Computed values

EuMg2Sb2 (P-3m1) / r²SCAN (remark: doubtful) / DOS near E_F (about ±0.2 eV): 0.201 states/eV per atom / spin polarization near E_F: 95.55 %
ordered Al0.5In0.5ZrN2 (#65) / r²SCAN / calculated electronic band gap: 0.00 eV
CaPbTi2O6 (#123) / PBE / atomic volume: 12.1 Å^3/atom
ordered Ga0.5Al0.5Sb (#115) / HSE06@PBE / calculated minimum direct band gap: 0.926 eV
CuCo3 (#65) / PBE / net magnetization: 1.24 Bohr magnetons per atom
hafnia (#137) / LDA / calculated electronic band gap: 4.54 eV; vs experimental value: HfO2 (phase not stated): band gap 5.5 eV
Sc2YN3 (#164), biaxially strained by +0.5% in the (0001) plane / PBEsol / unit-cell parameter a: 3.272 angstrom / cell parameter along the c axis: 7.955 angstrom / mass density: 4.970 g cm⁻³ / average nearest-neighbor distance ⟨d_NN⟩: 2.293 angstrom / shortest bond length from Y to its first coordination sphere: 2.371 angstrom / distance from yttrium to the furthest atom in its first coordination sphere: 2.371 angstrom
ordered PtPdGe0.5Si1.5 (#6) / PET-OMAD-S (machine-learned potential) / atomic volume: 15.0 Å^3/atom
RbNbF3 (Pm-3m) / PBE / atomic volume: 16.7 Å^3/atom
Sc3YAl2N6 (#12) / PBEsol / CBM effective mass: 0.22 mₑ
ordered NaCl0.75Br0.25 (#47) / LDA / calculated minimum direct band gap: 3.336 eV
ilmenite-type zinc metatitanate / GW (G₀W₀@PBE) / calculated minimum direct band gap: 4.837 eV; vs experimental value: band gap 3.1 eV
Co3Ag (#187) / PBE / DOS near E_F (about ±0.2 eV): 0.946 states/eV per atom / mean Fermi speed: 2.914 10⁵ m/s / spin polarization near E_F: -65.63 % / largest atomic spin magnetic moment: 1.693 Bohr magnetons
Ba2FeNbO6 (P4/mmm), +3% biaxial strain in the (001) plane / PBE / (001) out-of-plane strain: -3.042 %
SnCdO2 (P4mm) / PBE+D3(BJ) (remark: doubtful) / atomic volume: 16.7 Å^3/atom
Hf2MoSnS8, nanosheet / PBEsol / average nearest-neighbor distance ⟨d_NN⟩: 2.481 angstrom / height difference Δz between the highest and lowest atoms: 3.135 angstrom / unit-cell parameter a: 3.486 angstrom / b lattice parameter: 12.26 angstrom / ⟨d⟩ from the Mo site to its 6 NNs: 2.447 angstrom
YAl2GaN4 (Cmmm) / RPBE / CBM effective mass: 0.21 mₑ
high quartz (silicon dioxide) / PBE / calculated electronic band gap: 5.54 eV; vs experimental value: SiO2 (phase not stated): band gap 9.0 eV (300 K)
Zr3Se4Te2 (#156) / optB88-vdW / atomic volume: 27.9 Å^3/atom
ordered PtGe0.5Si0.5 (#31), (001) in-plane biaxial strain of +3%, no out-of-plane cell relaxation / PBE / calculated electronic band gap: 0.00 eV
SnSSe (#164), biaxially strained by -0.8% in the (0001) plane / vdW-DF-cx / atomic volume: 24.6 Å^3/atom
HfSSe, nanosheet, +0.8% in-plane biaxial strain / PBE / electron affinity (EA): 4.94 eV
Ge3C (#115) / PET-OMAD-S (machine-learned potential) / C44: 78.39 GPa / Poisson's ratio (Voigt–Reuss–Hill average): 0.265 / Vickers hardness (empirical model): 8.675 GPa / polycrystalline longitudinal sound velocity: 5.626 km s⁻¹ / polycrystalline transverse sound velocity: 3.180 km s⁻¹ / θ_D from elastic constants: 411.1 K
BaPb3 (#166) / r²SCAN / atomic volume: 34.3 Å^3/atom